First-principles data

- Ti vacancy on Si-terminated C49 TiSi2(021), surface reconstruction not considered: RPBE (remark: the same calculation in r2SCAN missed its lab check on pure metals' adatoms; its lowest form is Si vacancy plus Ti vacancy plus Si adatom; a lower path may exist; another, rearranged cut of this plane is lower; this ideal face wouldn't be stable in equilibrium) migration barrier counted from the lowest metastable state on its path (across [100]) 2.32 eV, saddle-point energy relative to the unreconstructed defect (across [100]) 2.32 eV
- thermal ALD of Rh on Rh(111) from Rh(acac)(cod), then O3, then H2, doses: 10 Pa for 2 s then 100 Pa for 10 s then 100 Pa for 10 s, with 5 s purges, acac: acetylacetonate, cod: 1,5-cyclooctadiene: a mean-field microkinetic model on rev-vdW-DF2 (worse than guessing on published processes) (remark: this model missed its lab check; the model has no sink for the precursor's carbon, so any that stays limits growth; the precursor may go on decomposing, so the real window may end far lower; the film may be impure) lowest temperature of the ALD window (scanned from 50 to 400 °C) 125 °C
- 4H-SiC, carbon-site beryllium, at the k site of the C sublattice, magnetization 2 μB (charge state +2) and 3 μB (charge state +1), metastable geometry in charge state +2: DD-r2SCAN (remark: it has rearranged away from the named sites; one charge is never the lowest (negative U)) mass-weighted displacement ΔQ between the charge states (+2/+1) 6.01 amu^½ Å, largest displacement of an atom between the charge states (+2/+1) 1.81 Å
- B1 P1 in No. 216, 1/2[1-10](111) slip, slip between the closely spaced atomic planes (glide set): PBEsol on r2SCAN geometries (remark: not checked against measurements) unstable stacking fault energy (also relaxed sideways) 2761 mJ/m²
- H loss from Mo(OH)Cl4* to give MoOCl4* and H* on the Si-terminated (10-11) facet of hexagonal-phase MoSi2: rev-vdW-DF2 (remark: the surface itself rearranges) O-H distance in the transition state (breaking bond) 1.28 Å, magnitude of the transition state's imaginary frequency (rigid slab) 1287 cm-1, net Bader charge on the adsorbate in the transition state -2.45 e, zero-point correction to the forward barrier -0.18 eV
- alpha-quartz SiO2 in No. 154, defect pair of silicon-site zirconium and a hydrogen interstitial, charge 0, spin 1/2, about C1 symmetry, nucleus: Zr with 4 O at 1.93 to 2.19 Å, part of the defect and with the most spin: r2SCAN on HSE06 geometries (remark: this charge is never the stable one) net spin on the atom (in its Voronoi cell) 0.567 electrons
- orthorhombic HfO2 (space group Pbca, antipolar), epitaxial constraint: polar phase (001), biaxial strain -3%, orientation chosen by lowest energy for this phase: r2SCAN meta-GGA (remark: not checked against measurements) shortest edge of the pseudocubic cell 4.879 Å, middle edge of the pseudocubic cell 5.089 Å, longest edge of the pseudocubic cell 5.272 Å
- InGaZnO4 in P2/m, Al on Ga's site next to a vacancy of Zn, Ga and Zn ordered in rows, charge -2, C1 symmetry, further mode above the host's phonon bands: the only one, largest on an O with 2 Ga and 1 Zn as neighbours: r2SCAN meta-GGA harmonic wavenumber 721 cm-1
- H on O's site in a stack of amorphous SiO2 between Mo(110) electrodes with 1.8 more O per nm², mixed Mo/Si site (2 Mo, 1 Si), 1.1 Å from the electrode's outermost plane at interface 1, 8.9×10¹³ cm⁻²: r2SCAN meta-GGA (remark: one site in one model; the defect moves or rebonds away from this site) number of Bader electrons that the electrode gains from the defect -0.05, length of the H atom's shortest bond, to Mo 1.93 Å, Bader charge of the H atom -0.47 e
- gas-phase reaction AsI3 + H2O → AsI2(OH) + HI: ωB97M-V//PBE0-D3(BJ) (remark: not checked against measurements; the barrier from the reactants' complex may be much higher) activation enthalpy at 298 K (one step, from separated reactants) 72.9 kJ/mol, Gibbs energy of activation at 298 K and 1 bar (one step, from separated reactants) 114 kJ/mol, Gibbs energy of activation at 500 K and 1 bar (one step, from separated reactants) 143 kJ/mol, Gibbs energy of activation at 700 K and 1 bar (one step, from separated reactants) 172 kJ/mol
- β-Ga2O3 in No. 12, defect pair of oxygen-site sulfur and a vacancy on the oxygen sublattice, charge 0, on the O site with 3 Ga at 1.84 to 1.94 Å, atom: S with 3 Ga at 2.23 to 2.27 Å and 4 O at 2.84 to 2.87 Å, part of the defect: HSE06 ΔSCF on r2SCAN geometries (remark: such values missed their lab check, which had only other elements) core-level S 2p binding-energy shift (relative to S on O's site at charge 0) -0.35 eV
- a single Cu adatom at a B step (with a triangular microfacet), with Ni in every second site of its edge, of Cu(111): r2SCAN+rVV10 (remark: the added element's arrangement is assumed) energy at the step's foot relative to the terrace -0.783 eV
- CH3CC adsorbate on Mo(321): r2SCAN+rVV10//rev-vdW-DF2 (remark: the same calculation in rev-vdW-DF2 missed its lab check) formation energy (against CH4(g) and H2(g)) 1.74 eV
- the aqueous cleavage of the Si-C bond of Si(OH)2F-CH2SiH3 (a cluster model of SiC or SiCO) by F⁻, 3 further explicit waters, etchant at 1 mol/L, associative path: LC-ωPBE-D3(BJ)/SMD//B3LYP-D4 (remark: this method missed its lab check; the change with temperature is unreliable) log10 of the Eyring rate per bond in s⁻¹ (80 °C, 1 mol/L of etchant) -12.9
- wurtzite GaN, defect pair of gallium-site boron and a vacancy on the nitrogen sublattice, lowest-energy configuration for each charge state: r2SCAN meta-GGA (remark: not checked against measurements) relaxation volume (charge +3, Fermi level at the valence band top) 1.2 Å³, relaxation volume (charge +3, Fermi level at the conduction band bottom) 18.3 Å³, slope of the formation energy with tensile biaxial strain in the (001) plane (charge +3, Fermi level at the valence band top) -158 meV/%, slope of the formation energy with tensile strain under uniaxial stress along [100] (charge +3, Fermi level at the valence band top, minimum over orientations) -83 meV/%, slope of the formation energy with tensile strain under uniaxial stress along [100] (charge +3, Fermi level at the valence band top, maximum over orientations) 5 meV/%
- SiH3⁻ formation from gaseous B(SiH3)3 by electron-induced ion-pair dissociation, leaving B(SiH3)2⁺: PBE0-D3(BJ)//ωB97X-D3(BJ) (remark: not checked against measurements) thermochemical threshold energy at 0 K 9.45 eV